Simulation summary

Mo3Si (Pm-3n, No. 223), antimony diffusion via vacancies, Mo-site substitutional–vacancy pair, vacancy also on the Mo site by optB86b-vdW on r²SCAN geometries (remark: not checked against measurements) → binding energy of the solute–vacancy pair (positive values mean binding) 1.59 eV
the reaction AlH3(N(CH3)3)* → AlH2(N(CH3)3)* + H* on Al/Sc-terminated Al3Sc(111) precovered with 3.4 N(CH3)2 per nm², 1.16 nm² cell by rev-vdW-DF2 (remark: this method missed its lab check on clean surfaces' barriers; the layer rearranges into a higher form than its reference, and a lower one may exist; an adsorbed state may be short-lived) → reaction barrier measured from the adsorbed reactant 0.09 eV
gaseous Pd(allyl)2, name: bis(allyl)palladium by binary-encounter-Bethe (BEB) theory on G0W0 levels//ωB97X-D3(BJ) (remark: not checked against measurements) → Maxwellian electron-impact ionization rate coefficient at T_e = 2 eV 1.3e-15 m³/s, Maxwellian electron-impact ionization rate coefficient at T_e = 3 eV 7.7e-15 m³/s, Maxwellian electron-impact ionization rate coefficient at T_e = 5 eV 4.1e-14 m³/s, Maxwellian electron-impact ionization rate coefficient at T_e = 10 eV 1.8e-13 m³/s
amorphous In-Ga oxide (In:Ga = 1:1), O atom (bonded to 2 In and 1 Ga; 2.74 Å from the defect) at interstitial H (charge -1; as H on metal; nearest metals Ga at 1.7 Å, In at 1.8 Å, Ga at 2.7 Å, In at 3.1 Å and Ga at 3.3 Å) by LAK on r²SCAN geometries (remark: such values missed their lab check; a learned potential made the glass; usually not the lowest form at this charge; includes a lasting rearrangement of the glass) → C_Q (e²qQ/h) of ¹⁷O 4.93 MHz
amorphous phase of In-Ga-Zn-O with 4:1:1 cation stoichiometry, O atom (bonded to 4 In; 3.70 Å from the defect) at an O vacancy (charge 0; the missing O was bonded to 4 In; nearest metals In at 1.9 Å, In at 2.2 Å, In at 2.3 Å, In at 2.7 Å and In at 3.9 Å) by LAK on r²SCAN geometries (remark: such values missed their lab check; a learned potential made the glass; the sign means little, as η is near 1) → C_Q (e²qQ/h) of ¹⁷O -1.51 MHz
the reaction Ti(N(CH3)2)2Cl2(g) + 6 SiH3Cl(g) → TiSi2(s) + 4 SiH2Cl2(g) + 2 CH3NCH2(g) + 6 H2(g) by r²SCAN+rVV10//rev-vdW-DF2 (remark: this method missed its lab check, putting depositions too far uphill) → reaction energy without zero-point or thermal corrections 2.72 eV, reaction free energy ΔG(T = 200 °C, p_i = 1 bar for each gas) -0.46 eV, reaction free energy ΔG(T = 300 °C, p_i = 1 bar for each gas) -1.02 eV, reaction free energy ΔG(T = 400 °C, p_i = 1 bar for each gas) -1.59 eV
ZnInGaO4 (R3m), Ce on In's site, ordered model, charge +1, no free-carrier scattering, 1e20 defects/cm³, averaged over directions by r²SCAN + T-matrix and Boltzmann transport (remark: this method missed its lab check on dopants that give free carriers; the defect's scattering is probably a little low; the real, disordered material conducts heat much less well) → κ_lat(200 K) 37.1 W/(m K), κ_lat(400 K) 15.8 W/(m K), κ_lat(600 K) 10.0 W/(m K)
acac ligand detachment from Mo(acac)3* to give Mo(acac)2* + acac* on Mo(110) with B preadsorbed at 24.0 × 10¹⁴ atoms/cm², 1.75 nm² cell, acac: acetylacetonate by harmonic transition-state theory on RPBE//rev-vdW-DF2 (remark: the search may have missed a lower arrangement of the layer; DFT didn't follow the whole path; may be too fast, as any rise to the separated fragments isn't counted) → reactive sticking coefficient at 300 °C (log10) -16.6